According to RPA@r²SCAN, Rh2Zr2AsP [#115] has a ΔH_mix relative to ZrRhAs (F-43m) and ZrRhP (F-43m) of 5.434 meV atom⁻¹.